Simulation summary

With the study of a defect (r2SCAN+rVV10, against HSE06's band edges, with one trapped carrier's self-interaction removed), we obtain for interstitial Zn in Mg2HgTe3 (Cc) an E_f(defect) at E_F = (E_V + E_C)/2 for the most favorable chemical potentials of 1.57 eV and an interstitial formation energy at mid-gap (elemental reference) of 0.82 eV.
With the study of a defect (r2SCAN, against HSE06's band edges), we obtain for a N-for-O substitution in zinc silicate-IV an E_f(defect) at E_F = (E_V + E_C)/2 for the most favorable chemical potentials of 2.25 eV.
Calculations on a B-for-C substitution in Sc4C3 (#220) with the study of a defect (r2SCAN+rVV10, against HSE06's band edges) yield an E_f(defect) at E_F = (E_V + E_C)/2 for the most favorable chemical potentials of 0.99 eV.
Calculations on a H interstitial in tetradymite-type Bi2Te2Se (#166) with the study of a defect (r2SCAN+rVV10, against HSE06's band edges) yield an E_f(defect) at E_F = (E_V + E_C)/2 for the most favorable chemical potentials of 1.47 eV.